{"compound": "InGaP2", "space_group": "Cmmm", "method": "HSE06", "theoretical E_gap [eV]": 1.88, "lab value": "InGaP2 (phase not stated): band gap = 1.8 eV"}
{"compound": "Al3CuY2", "space_group": "Cm", "system": "(010)-oriented surface, 4.4 Å film", "method": "r2SCAN+SOC", "theoretical E_gap [eV]": 0.00}
{"compound": "LiO2", "space_group": "Pbca", "system": "(001) surface, 11.0 Å film", "method": "HSE06", "theoretical E_gap [eV]": 2.14}
{"compound": "Al3CoTi4", "space_group": "Cm", "method": "rev-vdW-DF2", "theoretical E_gap [eV]": 0.00}